{"formula": "Mg5Se4Te", "sg": "I-4m2", "xc": "PET-MAD-S 1.6 (machine-learned potential)", "bulk modulus [GPa]": 45}
{"formula": "YSc2GaC", "sg": "P4/mmm", "xc": "PET-OMAD-S (machine-learned potential)", "bulk modulus [GPa]": 89}
{"formula": "GaAl3Zn2Se8", "sg": "R-3m", "xc": "PBEsol", "bulk modulus [GPa]": 73}
{"formula": "Cu2Ni3Co2", "sg": "I4mm", "xc": "PET-OMat-S (machine-learned potential)", "bulk modulus [GPa]": 178}
{"formula": "Rh3Sr2Sb4", "sg": "Fmmm", "xc": "MACE-MPA-0 (machine-learned potential)", "bulk modulus [GPa]": 44}
{"formula": "AlCuPt", "sg": "F-43m", "xc": "PET-OMat-S (machine-learned potential)", "bulk modulus [GPa]": 131}
{"formula": "Ni2Co8Fe3", "sg": "C2/m", "xc": "EAM (force field)", "bulk modulus [GPa]": 163}
{"formula": "Ca2Ti2SnO8", "sg": "C2/m", "xc": "SevenNet-0 (machine-learned potential)", "bulk modulus [GPa]": 114}
{"formula": "LaLiNaKI6", "sg": "R3", "xc": "PBEsol", "bulk modulus [GPa]": 14}
{"formula": "CaSr4Ba", "sg": "Amm2", "xc": "PET-OMAD-S (machine-learned potential)", "bulk modulus [GPa]": 12}
{"formula": "Cu4Ag5", "sg": "Fmmm", "xc": "MEAM (force field)", "bulk modulus [GPa]": 122}
{"formula": "Pt4Zr4SiGe3", "sg": "Pm", "xc": "PET-OMat-S (machine-learned potential)", "bulk modulus [GPa]": 168}
{"formula": "Co3IrNb2", "sg": "P63/mmc", "xc": "MACE-MPA-0 (machine-learned potential)", "bulk modulus [GPa]": 234}
{"formula": "Ga4ZnMgSe6Te2", "sg": "C2", "xc": "PET-OMat-S (machine-learned potential)", "bulk modulus [GPa]": 33}
{"formula": "SmN", "sg": "Fm-3m", "xc": "PBEsol", "bulk modulus [GPa]": 140}
{"formula": "HgCd2MgTe4", "sg": "P3m1", "xc": "PBEsol", "bulk modulus [GPa]": 40}
{"formula": "AlNb4C2P", "sg": "P-6m2", "xc": "PBEsol", "bulk modulus [GPa]": 204}
{"formula": "W3Nb5", "sg": "P4/mmm", "xc": "PBEsol", "bulk modulus [GPa]": 228}
{"formula": "Gd2Co2B3C", "sg": "P1", "xc": "PET-OMat-S (machine-learned potential)", "bulk modulus [GPa]": 140}
{"formula": "In4PAsSb2", "sg": "Amm2", "xc": "PBEsol", "bulk modulus [GPa]": 50}
{"formula": "PtZr2Si2Ge", "sg": "Pmn21", "xc": "PBEsol", "bulk modulus [GPa]": 161}
{"formula": "In2Au", "sg": "I4/mcm", "xc": "PBEsol", "bulk modulus [GPa]": 79}
{"formula": "Ba2SnO4", "sg": "Ama2", "xc": "rigid-ion Morse (force field)", "remark": "doubtful: it relaxed to a cell whose proportions differ from the given one's by over 8%", "bulk modulus [GPa]": 44}
{"formula": "In2CuSe3Cl", "sg": "Cm", "xc": "SevenNet-l3i5 (machine-learned potential)", "bulk modulus [GPa]": 23}